DFT results

At the r2SCAN+rVV10 level, the etch step *RuCl3 + *Cl → RuCl4(g) (the Ru is an adatom, and takes Cl from the terrace) on Ru(10$\bar{1}$0) whose terrace holds 6.5 Cl atoms per nm² (lateral cell area of 0.92 nm²) (remark: its electronic state is in doubt; r2SCAN+rVV10's magnetism here may be an artefact) shows a Bader charge of the reacting Cl atom at the transition state of -0.46 e.